compound; symmetry; system; theory; remark; result
InGaZnO₄ quenched into the amorphous state at 3 K ps⁻¹; -; "Ga atom (bonded to 4 O; 3.87 Å from the defect) at an O vacancy (charge 0; the missing O was bonded to 2 In and 1 Zn; nearest metals Zn at 1.6 Å, In at 1.9 Å, In at 1.9 Å, Ga at 3.3 Å and Zn at 3.6 Å)"; HSE06 on r²SCAN geometries; "such values missed their lab check; a learned potential made the glass"; nuclear quadrupole coupling constant C_Q of ⁷¹Ga -10.8 MHz
aqueous cleavage of the Si-O bond of Si(OH)3-OSO2OH (a cluster model of SiO2 in sulfuric acid) by water; -; associative route in pure H₂O, 3 explicit waters in addition to the reactants; ωB97M-V/SMD//B3LYP-D4; this method missed its lab check; "gas-phase electronic contribution to ΔG‡ at 25 °C 83.7 kJ mol⁻¹; continuum solvation contribution to ΔG‡ at 25 °C -42.1 kJ mol⁻¹; zero-point correction to the Gibbs free energy barrier at 25 °C -6.6 kJ mol⁻¹; ΔH‡_thermal (25 °C, excl. ZPE) -3.2 kJ mol⁻¹; −TΔ‡S (25 °C) 5.7 kJ mol⁻¹"
rhodium silicide; P2₁3, no. 198; self-supporting film (orientation (111), thickness 0.81 nm), thickness: 12 atomic layers, surfaces: nonequivalent, top termination: Rh, cut 0.81 Å above the next Si layer; PBEsol on rescaled r²SCAN geometries; this method missed its lab check on elements' work functions; mean work function φ (upper and lower surfaces) 4.90 eV
α-cristobalite SiO2(101) with 4.9 single silanols per nm²; -; "band of the Si-O stretch of OH bonded to In and Si (mixed with the motion of the slab's own bonds; one mode per cell) at the reacting site after the step O-H* + InMe3 → O-InMe2* + CH4, 1.6 nm² cell"; r²SCAN+rVV10; "not checked against measurements; the product may have lower forms"; I_IR per cell (E ⊥ surface) 59 km/mol
pristine Ru(0001); -; "(2,4-dimethylpentadienyl)(ethylcyclopentadienyl)ruthenium adsorbed on a full inhibitor layer of bis(dimethylamino)dimethylsilane (bound by SiMe2(NMe2)2 → SiC6H17N2* + ½ H2; 1.9 per nm²), less one molecule per cell,, supercell area of 1.57 nm²"; rev-vdW-DF2//r²SCAN+rVV10; not checked against measurements; adsorption energy for molecular (undissociated) adsorption, negative if favourable -1.08 eV
Si(100)-(2×1) with one OH and one H on each dimer, all OH on the same side of the dimer row, after replacing 1.7 OH per nm² by F; -; reaction OH(surface) + HF(g) → F(surface) + H2O(g), cell area 1.18 nm²; HSE06//r²SCAN+rVV10; r2SCAN+rVV10 missed its lab check on metals; "average ΔE of reaction over the coverage range from zero to the present coverage -0.37 eV; mean ΔE_rxn from 0.8 nm⁻² up to this coverage -0.38 eV"
*CH₃ → *CH₂ + *H over Mo(110); -; -; harmonic transition-state theory on r²SCAN+rVV10//rev-vdW-DF2; the same calculation in rev-vdW-DF2 missed its lab check on barriers; "log10(k_1/s⁻¹), forward step, T = 200 °C 7.2; log10(k_1/s⁻¹), forward step, T = 300 °C 8.3; log10(k_1/s⁻¹), forward step, T = 400 °C 9.0; log₁₀(k_−1/s⁻¹), reverse step, per site with θ = 1 for each reacting adsorbate, T = 300 °C 3.7"
sellaite (magnesium fluoride); -; Ge_Mg defect; DD-RSH-CAM; -; "most positive thermodynamically stable charge state 2 e; lowest stable charge state q -2 e"